First-principles data

r²SCAN+rVV10 gives PtIrS$_{4}$ in C2/m an energy of exfoliation of 41.1 meV Å⁻², an exfoliation energy of 149 meV per atom, an exfoliation energy from a more stable stacking of 41.9 meV Å⁻², a Fermi-level DOS of the isolated layer of 0.52 per eV per atom and a monolayer work function of 6.24 eV.
hybrid DFT (HSE06) predicts that P on Si's site in Cu2CdSiSe4 in Pmn21 has an ε(1+/0) − E$_{v}$ of 1.13 eV, an E$_{c}$ − ε(1+/0) of 0.44 eV, an ε(0/1−) − E$_{v}$ of 1.17 eV and an E$_{c}$ − ε(0/1−) of 0.40 eV.
hybrid DFT (HSE06) predicts that Al on Zr's site next to Hf on Zr's site in monoclinic ZrO2 in P21/c (remark: the host may rearrange around Al_Zr–Hf_Zr(+1)) has a net spin moment at charge +1 of 2 μB.
r²SCAN+rVV10 gives the (10-11) surface of SnGeTe2 in R-3m (ending in half a plane of Ge over Te) a change in distance of the outermost Ge atoms from the slab midplane on relaxation of -0.42 angstrom.
r²SCAN with HSE06 band edges gives Ba$_{3}$Hf$_{2}$O$_{7}$ in I4/mmm a Fermi-level limit for hole doping measured upward from the top of the valence band of 0.83 eV and an n-type Fermi-level limit below the conduction band edge of 0.00 eV.
r²SCAN+rVV10 gives Cu$_{2}$HfSe$_{3}$ in P2$_{1}$/m an energy of exfoliation of 18.4 meV Å⁻², an exfoliation energy of 63 meV per atom, a monolayer IP of 4.95 eV and an electron affinity (EA) of a single layer of 4.36 eV.
r²SCAN+rVV10 with HSE06 band edges predicts that Va$_{Cd}$ in Cd$_{4}$ZnTe$_{5}$ in R3m (3a site at (0, 0, 0.4)) (remark: further charges may be stable) has an unpaired electron number in the q = -1 state of 1 and an unpaired electron number in the q = -2 state of 0.00.
hybrid DFT (HSE06) predicts that a random alloy of MoS1.257Se0.743 in R3m has a separation between the VBM and the conduction-band edge close to wave vector (0.33, 0.33, 0) of 1.47 eV and a separation between the VBM and the conduction-band edge close to wave vector (0.33, 0.34, 0.5) of 1.49 eV.
hybrid DFT (HSE06) gives H$_{i}$ in GaAl$_{3}$N$_{4}$ in Pmn2$_{1}$ an ε(1+/1−) − E$_{v}$ of 3.14 eV and an E$_{c}$ − ε(1+/1−) of 1.82 eV.
hybrid DFT (HSE06) predicts that the N$_{O}$-N$_{O}$ complex in rutile GeO$_{2}$ in P4$_{2}$/mnm has a net spin moment at charge +3 of 1 μB, a net spin moment at charge +2 of 0 μB, a net spin moment at charge 0 of 2 μB, a net spin moment at charge -1 of 1 μB and a net spin moment at charge -2 of 0 μB.
r²SCAN with HSE06 band edges gives H$_{i}$ in IrAs$_{3}$ in Im-3 an ε(0/1−) − E$_{v}$ of 0.66 eV and an E$_{c}$ − ε(0/1−) of 0.10 eV.
DFT (r2SCAN) predicts that Va$_{Ge}^{×}$ in NbFe$_{6}$Ge$_{6}$ in P6/mmm (under Ge-rich growth conditions, lattice site 2d (1/3, 2/3, 0.5)) has a formation energy without structural relaxation of 1.31 eV and a ΔM$_{tot}$ of 0.0 μB.